First-principles data

InSbGeTe4 [No. 160], nanosheet, thickness 1 layer by r²SCAN+rVV10 (remark: doubtful) -> electron affinity (EA) 5.0 eV
Hf3S3Se2Te, nanosheet by mTASK (remark: doubtful) -> electron affinity (EA) 4.3 eV
SnGe4Se2Te3 [R3m], (11-20) surface, 8.3 Å film by HSE12 -> electron affinity (EA) 3.9 eV
Mg2ZrO4 [No. 12], (010)-oriented surface, film thickness 5.0 Å by optB86b-vdW -> electron affinity (EA) 3.3 eV
Cu2HfS3 [No. 11], (010)-oriented surface, film thickness 3.6 Å by r²SCAN+D3(BJ) -> electron affinity (EA) 4.2 eV
Bi2S2Se, neutral missing Se atom (VSe) in a sheet, cell size N_atoms = 35 by HISS -> electron affinity (EA) 5.0 eV
SiN2 [Pa-3], (110) surface, 4.7 Å film by BEEF-vdW -> electron affinity (EA) 5.3 eV
cadmium fluoride [No. 136], (110)-oriented surface, film thickness 7.2 Å by BEEF-vdW -> electron affinity (EA) 5.6 eV [experimental value: CdF2 (fluorite, Fm-3m): electron affinity 4 eV (single crystal, photoemission yield)]
MgCdZnSe3 [P3m1], (11-20) surface, 8.3 Å film by TASK -> electron affinity (EA) 2.8 eV
ordered Mg0.2Zn0.8S0.6Te0.4 [No. 160], (11-20)-oriented surface, film thickness 6.0 Å by HSE03 -> electron affinity (EA) 3.2 eV
PbSnSSe [No. 8], (010)-oriented surface, film thickness 6.3 Å by HISS -> electron affinity (EA) 4.1 eV
ScCuOS [No. 129], (101)-oriented surface, film thickness 13.2 Å by LDA (remark: doubtful: the cells may differ in a second way, such as a distortion that only some of them made, so their differences needn't come from the stated change) -> electron affinity (EA) 3.5 eV